Computed values

## ZrGa<sub>2</sub> in Cmmm, no. 65, compare: structure
RPBE against the same structure results
RPBE energy above the lower-energy polymorph in the attempt's report: -10 meV atom⁻¹

## indium bismuthide (InBi) in P4/nmm, no. 129, compare: structure
RPBE against the same structure results
RPBE energy above the lower-energy polymorph in the attempt's report: 33 meV atom⁻¹

## NaZnP in P4/nmm, compare: structure
RPBE against the same structure results
RPBE energy above the lower-energy polymorph in the attempt's report: 30 meV atom⁻¹